First-principles data

formula, space group, case, functional, ionization potential [eV]
monoclinic ordered LiBr0.5I0.5(010) surface, Cm, 8.6 Å slab, hybrid DFT (HSE06), 7.35